Calculated properties

[r2SCAN+rVV10] VTeF (space group Cmc21): magnetic moment = 0.25 μB per atom
[r2SCAN+U+rVV10] rhombohedral ClCo₂F₃ (space group R-3m, no. 166): ρ_calc = 3.52 g cm⁻³, energy above the convex hull of competing phases = 242 meV/atom
[r²SCAN] monoclinic Ti₃W (space group P2₁/m, no. 11): ρ_calc = 8.09 g cm⁻³, energy above the convex hull of competing phases = 69 meV/atom, energy of cohesion = 5.46 eV per atom, Fermi-level density of states = 1.42 per eV per atom
[r²SCAN] monoclinic In₄C₃H₁₀SF₁₂ (space group Cm, no. 8): calculated bandgap energy = 2.26 eV